| compound | space group | case | theory | remark | result |
|---|---|---|---|---|---|
| six-coordinate site of α-AlF3(01-12) | - | top Al atom (originally bonded to 6 F) carrying 3 tfac (the surface has 3 F fewer; tfac = trifluoroacetylacetonate), 1.92 nm² cell | r2SCAN+rVV10 | a state may be metastable | Bader charge of the Al atom 2.64 e; total Bader charge of the ligands -2.53 e; outward displacement of the Al atom 1.76 Å; length of the Al atom's shortest bond to the surface 1.75 Å; number of the Al atom's remaining bonds to the surface 2 |
| monoclinic BiSbTe3 | P2/m, No. 10 | Al interstitial (Al(i)), an ordered alloy | r2SCAN+rVV10 | - | Bader charge of the Al atom (defect charge +3) 2.03 e; Bader charge of the Al atom (defect charge +1) 1.90 e |
| fluorinated α-Al2O3(0001), with 10.2 F per nm² | - | top Al atom (originally bonded to 3 F and 3 O) carrying 2 CH3COO (the surface has 2 F fewer), in a rebuilt form of the surface, 1.37 nm² cell | r2SCAN+rVV10 | the surface has many rebuilt forms, and lower ones may exist | Bader charge of the Al atom 2.61 e; total Bader charge of the ligands -1.69 e; outward displacement of the Al atom 0.11 Å; length of the Al atom's shortest bond to the surface 1.77 Å; number of the Al atom's remaining bonds to the surface 4 |
| clean GaAs(110), strained by −3.0% in its plane | - | neutral Al atom on Ga's site, 1.27 nm² cell | r2SCAN+rVV10 | - | Bader charge of the Al atom (in the top atomic layer) 1.97 e; Bader charge of the Al atom (in the second atomic layer) 2.09 e; Bader charge of the Al atom (in the third atomic layer) 2.12 e; Bader charge of the Al atom (in the fourth atomic layer) 2.13 e; Bader charge of the Al atom (in the sixth atomic layer) 2.13 e |